Computed values

gate stack of 2 nm HfO2 on 1.4 nm SiO2 with isolated Zr dopants in the HfO2; HSE06 trap levels in a Markov noise model with charge-sheet steps; log10 of the telegraph noise in µV: 1.97